DFT results

crystal & space group & method & remark & result \\
\hline
PrCo(CN)6 & P63/mmc & r²SCAN & without LO-TO splitting & maximum zone-center phonon frequency (no LO-TO splitting) 2257 cm^-1 \\
ruthenium ditelluride & Pa-3, #205 & r2SCAN with spin–orbit coupling & The undoped crystal's own electrons and holes change the coefficient by 10 μV/K or more up to 10¹⁸ per cm³ at 300 K, up to 10²⁰ at 600 K and up to 10²¹ at 900 K, and the second set's often at heavier doping and lower temperature too. Those values, of which some even have their sign reversed, hang on the gap, and on giving electrons and holes the same relaxation time. r2SCAN usually makes a gap too narrow. HSE06 gives these bands a gap of 0.72 eV & intrinsic electrical conductivity divided by the relaxation time at room temperature 0.026 ×10¹⁸ per Ω m s; intrinsic electrical conductivity divided by the relaxation time at 600 K 0.93 ×10¹⁸ per Ω m s; intrinsic electrical conductivity divided by the relaxation time at 900 K 3.3 ×10¹⁸ per Ω m s \\